Simulation summary

r2SCAN+U+rVV10 predicts that Mn2F7 [P-1] has a bulk over shear modulus of 2.38, a longitudinal sound speed of 3.22 km/s, a transverse sound speed of 1.67 km/s, a mean sound speed of 1.87 km/s, a Debye temperature of 236 K and a minimum lattice thermal conductivity of 0.66 W/(m K).